| formula | symmetry | theory | remark | result |
|---|---|---|---|---|
| ScMgCo | I4mm, no. 107 | r²SCAN | - | N_3d(E_F) of Sc in states/(eV·Sc atom) 0.52; N_3d(E_F) of Co in states/(eV·Co atom) 0.29 |
| AlHS | Pnnm, no. 58 | r2SCAN+rVV10 | - | in-plane electron effective mass 0.43 m0; electron effective mass for density of states calculations 0.56 m0; 300 K effective density of conduction-band states N_C 1.1e+19 cm⁻³; CB1–CB2 separation 0.24 eV; effective mass of a hole (m*_h) 1.4 m0; in-plane effective mass of holes 1.8 m0 |
| La2SnSe | I4_1/amd, no. 141 | r2SCAN+rVV10 | metallic, and in good metals electrons carry most of the heat | ratio of bulk modulus to shear modulus 1.76; compressional wave velocity 4.09 km s⁻¹; shear wave velocity 2.32 km s⁻¹; Debye velocity 2.58 km s⁻¹; Debye temp. 242 K; κ_L,min 0.48 W m⁻¹ K⁻¹ |
| Y7C2Sb3 | Cmmm, no. 65 | r²SCAN | - | net spin moment 0.00 μB/atom |
| LaY3B24 | P4/mmm | r²SCAN | - | real part of the dielectric constant at a wavelength of 633 nm 1.2; ε_2 at 633 nm 1.1 |
| Na6NiCl8 | Fm-3m | r2SCAN+U | - | nearest-neighbour Ni–Cl distance 2.46 Å; nearest-neighbour Na–Cl distance 2.78 Å |
| Hf8ON2 | C2/m, no. 12 | r²SCAN | - | mean Bader effective charge Q_B of Hf 0.69 e; mean Bader effective charge Q_B of O -1.52 e; mean Bader effective charge Q_B of N -2.01 e |
| C30H30O4 | P-1, no. 2 | HSE | - | calculated min. direct gap 1.80 eV; bandgap calculated with spin–orbit coupling (SOC) 1.75 eV |
| Ag3SnCl8 | C222, no. 21 | r2SCAN+rVV10 | - | formation energy -0.87 eV atom⁻¹ |
| Y2Al2Sn | Cmmm, no. 65 | r²SCAN | - | CIELAB lightness L* 80; CIELAB a* (+ red, − green) 3; CIE 1976 b* coordinate 1; metric chroma C*_ab 4 |
| MgAg5Ga2 | I4/mmm, no. 139 | r²SCAN | - | reflectance dip wavelength 440 nm; reflectance at the dip 58 % |
| TaTcSi | P-62m, no. 189 | r²SCAN | - | mean atomic volume 14.6 Å³ per atom |